Simulation summary

A surface Hf atom (bonded to 6 O; 0.9 Å below the adsorbate-free surface's top heavy atom) beside reacted H2S (split into SH (on Hf) and H (on O)) on clean m-HfO<sub>2</sub>(001) (coverage 0.95 per nm²) was studied in PBEsol ΔSCF on r²SCAN+rVV10 geometries (remark: its lab check passed, but had no case like this; the surface is metastable, as it has a lower form; other products may be lower; less sure for a transition metal in a compound), where its E<sub>B</sub>(Hf 4f7/2) − E<sub>B</sub>(substrate Hf 4f7/2) equals 0.06 eV.
Within HSE06 ΔSCF on r²SCAN+rVV10 geometries, a Hf atom (in CH4Cl2HfN; bonded to N and 2 Cl, and to 2 O of the surface) of the adsorbed product of the step O-HfCl3* + MeNH2 → O-HfCl2(NHMe)* + HCl (earlier: HfCl4 binds at O-H and loses Cl as HCl) on α-cristobalite SiO2(101) with 4.9 single silanols per nm² (coverage 0.61 per nm²) (remark: not checked against measurements; the product may have lower forms; less sure for a transition metal in a compound) is found to have a XPS chemical shift of Hf 4f7/2 vs. Hf bonded to 4 Cl in HfCl<sub>4</sub>(g) of -1.41 eV.